First-principles data

Q: What does hybrid DFT (HSE06) give for rhombohedral CdIn4As4S [R3m, No. 160]?
A: The calculated bandgap energy is 0.25 eV.

Task: estimate the PET-OMat-S (machine-learned potential) result for the (100) surface of Cr3Fe2 [C2/m] (5.7 Å film).
Answer: γ_surf 3.05 J m-2

Task: estimate the DFT (r2SCAN) result for neutral Hf on the Cu site (HfCu) in MoSi2-type Hf2Cu [I4/mmm, No. 139] (27-atom cell).
Answer: density of states N(E) averaged over approximately EF ± 0.4 eV 0.765 states/eV per atom

Task: estimate the DFT-PBE result for Se-site Bi (BiSe) (site 2 of 3) in rhombohedral Pb4SnSe5 [R-3m, No. 166] (20% Bi).
Answer: cell parameter a 4.333 angstrom, c lattice constant 56.53 angstrom, ⟨d⟩ from the doped site to its 6 NNs 3.338 angstrom and change in average atomic volume 3.494 %

Q: What does DFT (r2SCAN) give for a (110) slab of zinc blende BP (14.4 Å film)?
A: The electron affinity is 5.09 eV.

Task: estimate the rVV10 result for a neutral Se monovacancy (VSe) (site 3 of 4) in trigonal Zr3Se4Te2 [P3m1, No. 156] (36-atom cell) (remark: doubtful).
Answer: density of states N(E) averaged over approximately EF ± 0.4 eV 0.323 states/eV per atom

Task: estimate the hybrid DFT (HSE06) result for O-site N (NO) in rutile TiO2 [P4_2/mnm, No. 136] (under -1.2% of biaxial strain in the (001) plane, 1 in 16) (remark: doubtful).
Answer: calculated largest energy gap near the Fermi level 2.103 eV
When undoped TiO2 (rutile, P42/mnm) is measured, the band gap is 3.03 eV.

Task: estimate the DFT-PBE result for Hf3NbO8 [I-42m].
Answer: cell parameter a 5.094 angstrom and c lattice constant 10.47 angstrom